DFT (PBEsol) predicts that lanthanum zirconium arsenide (LaZrAs2) (No. 166) has a C13 of 76.59 GPa, a C33 of 152.9 GPa, a C44 of 83.44 GPa, a ħω_p (directional average) of 4.235 eV, an unscreened plasma energy in the basal plane of 4.308 eV and a Drude plasma energy ħω_p along the c axis of 4.085 eV.